## monoclinic HfO2 (P21/c), C on O's site next to La on Hf's site, charge -2, spin 1/2, on the O site with 4 Hf at a mean 2.20 Å, about C1 symmetry, nucleus: O with 2 Hf at 1.97 to 2.05 Å and 1 La at 2.27 Å, 4.43 Å from the atom with the most spin
HSE06 results
atomic p spin population ρp (PAW sphere): 0.010 electrons

## alpha-Al2O3, Ag_Al center, charge +1, spin 1/2, about C1 symmetry, nucleus: O with 3 Al at 1.83 to 1.94 Å and 1 Ag at 2.07 Å, 2.07 Å from the atom with the most spin
HSE06 results
atomic p spin population ρp (PAW sphere): 0.199 electrons

## AlN, Zn_Al center, charge 0, spin 1/2, about C3v symmetry, nucleus: N with 3 Al at 1.90 Å and 1 Zn at 2.23 Å, with the most spin
HSE06 results
atomic p spin population ρp (PAW sphere): 0.411 electrons

## C-type Y2O3, (Hf_Y–Hf_Y) defect complex, charge -1, spin 1/2, on the Y site with 6 O at a mean 2.28 Å and the Y site with 6 O at a mean 2.28 Å, about C1 symmetry, nucleus: O with 4 Y at 2.23 to 2.27 Å, 4.42 Å from the atom with the most spin
HSE06 results
atomic p spin population ρp (PAW sphere): 0.012 electrons

## m-ZrO2, (Al_Zr–N_O) defect complex, charge +1, spin 1/2, on the O site with 3 Zr at a mean 2.09 Å, about C1 symmetry, nucleus: O with 3 Zr at 2.03 to 2.19 Å, 2.84 Å from the atom with the most spin
HSE06 results
remark: this charge is never the stable one
atomic p spin population ρp (PAW sphere): 0.014 electrons

## ordered Hf0.5Zr0.5O2 (Pc, no. 7), (N_O–N_O) defect complex, polar orthorhombic phase, Hf and Zr in alternate (001) planes, charge -1, spin 1/2, on the O site with 2 Hf and 1 Zr at a mean 2.11 Å and the O site with 2 Hf and 2 Zr at a mean 2.19 Å, about C1 symmetry, nucleus: O with 2 Hf at 2.04 to 2.16 Å and 1 Zr at 2.15 Å, 2.68 Å from the atom with the most spin
HSE06 results
remark: this charge is never the stable one
atomic p spin population ρp (PAW sphere): 0.035 electrons

## monoclinic Ga2O3, (N_O–Ga_i) defect complex, charge +1, spin 1/2, on the O site with 3 Ga at a mean 1.87 Å, about Cs symmetry, nucleus: O with 3 Ga at 1.84 to 1.98 Å, 3.08 Å from the atom with the most spin, mean of 2 alike
HSE06 results
remark: this charge is never the stable one
atomic p spin population ρp (PAW sphere): 0.056 electrons

## quartz (SiO2) (P3_221, no. 154), (S_O–Zr_Si) defect complex, charge -1, spin 1/2, about C1 symmetry, nucleus: O with 2 Si at 1.60 to 1.63 Å, 3.64 Å from the atom with the most spin
HSE06 results
atomic p spin population ρp (PAW sphere): 0.005 electrons

## tetragonal HfSiO4 (I4_1/amd, no. 141), (P_Si–Vac_Si) defect complex, charge 0, spin 1/2, about C1 symmetry, nucleus: O with 1 O at 1.31 Å and 2 Hf at 2.18 to 2.29 Å, 1.31 Å from the atom with the most spin
HSE06 results
atomic p spin population ρp (PAW sphere): 0.207 electrons

## sinoite (Si2N2O), (F_O–P_Si) defect complex, charge +1, spin 1/2, about C1 symmetry, nucleus: N with 1 P at 1.64 Å and 2 Si at 1.76 to 1.77 Å, 1.64 Å from the atom with the most spin
HSE06 results
atomic p spin population ρp (PAW sphere): 0.065 electrons

## rutile TiO2 (P42/mnm), vacancy of O, charge 0, spin 1, about C1 symmetry, nucleus: O with 3 Ti at 1.75 to 2.03 Å, 7.2 Å from the atom with the most spin
HSE06 results
atomic p spin population ρp (PAW sphere): -0.009 electrons